Compound & Symmetry & Method & Conduction-band effective mass [m₀] \\
\hline
InGaS$_2$ & R3m, no. 160 & PBE+D3 & 0.16 \\